Simulation summary

bare, unpassivated (0001) surface of the α polymorph of Al2O3, C atom (bonded to 3 H and C) of intact adsorbed EtSH, coverage 0.73 per nm² by PBEsol ΔSCF on r²SCAN+rVV10 geometries (remark: its lab check passed, but had no case like this) -> binding energy E_b of the carbon 1s level with respect to the vacuum level of the surface without adsorbates (calibrated to one measured line) 290.53 eV